Calculated properties

Within r2SCAN, GaPt2Mg6 in Immm, no. 71 is found to have a width of hyperbolic range of 0.00 eV and a mean interband ε2 from 800 to 2500 nm of 53.
Ga6ZnAg5 in C2/m, no. 12 was studied in r2SCAN, where its width of hyperbolic range equals 0.00 eV and its mean interband ε2 from 800 to 2500 nm equals 44.